Simulation summary

In<sub>7</sub>P<sub>2</sub>As<sub>4</sub>Sb (R3m); PET-OMAD-S (machine-learned potential); E<sub>form</sub> -0.16 eV per atom
InGa<sub>3</sub>Al<sub>2</sub>P<sub>6</sub> (P3m1); DFT-PBEsol; E<sub>form</sub> -0.41 eV per atom
A15 Nb<sub>3</sub>Ir; DFT (LDA); E<sub>form</sub> -0.42 eV per atom
AgCu<sub>2</sub>In (Ama2); PET-MAD-S 1.6 (machine-learned potential); E<sub>form</sub> 0.04 eV per atom
Ti2NbCN2 (Imm2); DFT-HSE06; E<sub>form</sub> -1.41 eV per atom
Zr<sub>2</sub>SiP<sub>3</sub> (P-4m2); MACE-MPA-0 (machine-learned potential); E<sub>form</sub> -0.91 eV per atom
FeIrSi2 (P4/mmm); MACE-MPA-0 (machine-learned potential) (remark: doubtful: it relaxed to a cell whose proportions differ from the given one's by over 8%); E<sub>form</sub> -0.36 eV per atom
Zr<sub>2</sub>TaIr (P4<sub>2</sub>/mmc); vdW-DF-cx (remark: doubtful: it includes the strain energy of another functional's geometry); E<sub>form</sub> -0.44 eV per atom
MoNiSi<sub>2</sub> (Cm); optB88-vdW (remark: doubtful: it includes the strain energy of another functional's geometry); E<sub>form</sub> -0.18 eV per atom
In<sub>6</sub>PSb<sub>5</sub> (P3m1); DFT (LDA); E<sub>form</sub> -0.09 eV per atom
B19 WIr (Pmma); r²SCAN+D3(BJ); E<sub>form</sub> -0.30 eV per atom
Cd2HgSSe2 (P3m1); DFT-HSE06; E<sub>form</sub> -0.61 eV per atom
SrMg<sub>2</sub>O<sub>3</sub> (Immm); RPA@r²SCAN; E<sub>form</sub> -2.99 eV per atom
Sc<sub>2</sub>In<sub>3</sub>AlN<sub>6</sub> (Cmmm); PET-OMAD-S (machine-learned potential); E<sub>form</sub> -0.73 eV per atom
Al<sub>2</sub>B<sub>2</sub>AsP<sub>3</sub> (Pm); SevenNet-l3i5 (machine-learned potential); E<sub>form</sub> -0.29 eV per atom
La4AsPCl4 (C2/m); HSE06+D3(BJ); E<sub>form</sub> -2.26 eV per atom
Cu3CeBi2 (P-3m1); DFT-PBEsol; E<sub>form</sub> -0.06 eV per atom
Tl2HSeBr (P21/m); MACE-MPA-0 (machine-learned potential) (remark: doubtful: it relaxed to a cell whose proportions differ from the given one's by over 8%); E<sub>form</sub> -0.54 eV per atom
BaSrAu4 (P6/mmm); PET-OMat-S (machine-learned potential); E<sub>form</sub> -0.76 eV per atom
ScRuRh<sub>2</sub>B (P4/mmm); DFT-PBEsol; E<sub>form</sub> -0.60 eV per atom
LaAgAu<sub>3</sub>In (R3m); DFT (LDA) (remark: doubtful: it includes the strain energy of another functional's geometry); E<sub>form</sub> -0.45 eV per atom
ZrVAs2 (P63mc); DFT-PBEsol (remark: not the ground state); E<sub>form</sub> -0.77 eV per atom
LiAgZnSiSe<sub>4</sub> (I-4); optB88-vdW (remark: doubtful: it includes the strain energy of another functional's geometry); E<sub>form</sub> -0.59 eV per atom
HgZnPb<sub>2</sub>Bi<sub>4</sub> (I-4); DFT-HSE06; E<sub>form</sub> 0.12 eV per atom